r²SCAN+U gives CuCoO₂ (space group C2/m) a density of 6.48 g/cm³ and an energy above competing phases of 47 meV/atom.

DFT (r2SCAN) gives LiAlS₂ (lithium aluminum disulfide) (space group I4̄2d) a density of 2.06 g/cm³, an energy above competing phases of -87 meV/atom and a cohesive energy of 4.24 eV/atom.

DFT (PBEsol) predicts that MnP-type iridium monosilicide has a density of 13.07 g/cm³, an energy above competing phases of -36 meV/atom and a states at Fermi level of 0.37 per eV per atom. Experiment gives IrSi (Pnma) a density of 13.065 g/cm³ (X-ray).

DFT (r2SCAN) gives SrCaNb₂O₆ (space group Pmn2₁) a density of 5.36 g/cm³, an energy above competing phases of 57 meV/atom, a cohesive energy of 6.44 eV/atom and a states at Fermi level of 0.31 per eV per atom.

DFT (r2SCAN) predicts that Hf₂NbAl (space group Cmcm) has a density of 10.26 g/cm³, an energy above competing phases of 25 meV/atom, a cohesive energy of 5.93 eV/atom and a states at Fermi level of 0.67 per eV per atom.

DFT (r2SCAN) predicts that Ba₂WO₅ (space group Cmc2₁) has a density of 6.25 g/cm³, an energy above competing phases of 92 meV/atom and a cohesive energy of 6.14 eV/atom.

hybrid DFT (HSE06) predicts that Ho4In2O9 (space group Cmc21) has a density of 8.14 g/cm³ and an energy above competing phases of 37 meV/atom.

vdW-DF3-opt2 gives GaSiAsSe (space group P3̄m1) a density of 4.40 g/cm³ and an energy above competing phases of 19 meV/atom.

DFT (r2SCAN) predicts that CuHg (space group Cmcm) (no spin) has a density of 13.24 g/cm³, a cohesive energy of 1.98 eV/atom and a states at Fermi level of 0.265 per eV per atom.

DFT (r2SCAN) predicts that Y₃ScSi₄O₁₄ (space group P2) has a density of 3.88 g/cm³, an energy above competing phases of 4 meV/atom and a cohesive energy of 6.89 eV/atom.

DFT (r2SCAN) gives VFeCoBe (space group F4̄3m) a density of 7.23 g/cm³, an energy above competing phases of 41 meV/atom and a cohesive energy of 4.65 eV/atom.

r²SCAN+U gives Cu₃HfTa₃O₁₁ (space group Cc) a density of 8.42 g/cm³ and an energy above competing phases of 24 meV/atom.

DFT (PBEsol) predicts that cubic Laves phase MgCu₂ has a density of 6.03 g/cm³ and a states at Fermi level of 0.41 per eV per atom. When it is measured, the density is 5.76 g/cm³ (single crystal, 298 K).

r²SCAN+rVV10 predicts that Na₃LiCd₂Ge₂Se₈ (space group P4̄) has a density of 4.18 g/cm³, an energy above competing phases of 19 meV/atom and a cohesive energy of 3.17 eV/atom.

DFT (r2SCAN) gives Y₃CH (space group C2/m) a density of 4.65 g/cm³, an energy above competing phases of 116 meV/atom, a cohesive energy of 4.84 eV/atom and a states at Fermi level of 0.59 per eV per atom.

DFT (r2SCAN) predicts that TlBaAsO₄ (space group Pnma) has a density of 6.57 g/cm³, an energy above competing phases of 9 meV/atom and a cohesive energy of 4.63 eV/atom.

r²SCAN+rVV10 gives ordered Cd₀.₅Zn₀.₅Sb₂ (space group P4₁) a density of 5.60 g/cm³, an energy above competing phases of 30 meV/atom and a cohesive energy of 2.39 eV/atom.

r²SCAN+rVV10 predicts that Tl2InGaTe4 (space group C2/c) has a density of 6.65 g/cm³, an energy above competing phases of 46 meV/atom and a cohesive energy of 2.96 eV/atom.

DFT (PBEsol) gives CrTiO₂N (space group Cc) a density of 4.99 g/cm³ and an energy above competing phases of 158 meV/atom.

r²SCAN+rVV10 gives GaGe₂Bi (space group I4̄2d) a density of 6.49 g/cm³, an energy above competing phases of 108 meV/atom, a cohesive energy of 3.32 eV/atom and a states at Fermi level of 0.07 per eV per atom.

DFT (r2SCAN) gives Pb4Ta6O19 (space group I23) a density of 8.61 g/cm³, an energy above competing phases of 69 meV/atom and a cohesive energy of 6.48 eV/atom.

r²SCAN+U gives BaPb₂Co₃Ge₃O₁₂ (space group P6₃) a density of 5.94 g/cm³.

DFT (PBEsol) gives Sc₂TiNbCN₃ (space group P6₃mc) a density of 5.61 g/cm³, an energy above competing phases of -8 meV/atom and a states at Fermi level of 0.05 per eV per atom.

DFT (r2SCAN) gives Nb₁₂PtGe₃ (space group Fm3̄) a density of 9.28 g/cm³, a cohesive energy of 6.27 eV/atom and a states at Fermi level of 1.072 per eV per atom.